formula	space group	case	functional	average DOS within approximately ±0.2 eV of the Fermi level [states/eV per atom]	avg. in-plane stress (+ = tension) [GPa]
AuPdSn8	C222	+1.6% (010) biaxial strain, out-of-plane dimension fixed	PBEsol	0.391	2.197